{"compound": "Ac4N2O2BrCl", "space_group": "Cm, monoclinic", "method": "r2SCAN meta-GGA", "mean distance from Cl to its 18 nearest neighbours [Å]": 3.808, "mean distance from Br to its 18 nearest neighbours [Å]": 3.811}